| formula | system | method | remark | core-level Ga 2p3/2 binding-energy shift (relative to the substrate's own line) [eV] |
|---|---|---|---|---|
| clean amorphous InGaZnO4 | surface Ga atom (bonded to 4 O, and to Cl of the adsorbate; 1.8 Å below the adsorbate-free surface's top heavy atom) beside intact adsorbed SiHCl3, θ = 0.86 nm⁻² | PBEsol ΔSCF on r2SCAN+rVV10 geometries | its lab check passed, but had no case like this; one small patch, and a learned potential made the glass; partly dissociated, with a bond stretched by over 18%; at best metastable, as a reacted form is lower | 0.11 |